Computed values

compound  symmetry  case  functional  result
Sn2GeSi3N8  Pm  +3.6% biaxial strain in the (001) plane  DFT-PBEsol  computed band gap 1.60 eV
WSeTe  P-3m1  +2% biaxial strain in the (0001) plane  SevenNet-0+D3(BJ) (machine-learned potential)  ΔE vs. the undeformed cell 8.821 meV per atom; mean in-plane stress (negative in compression) 3.105 GPa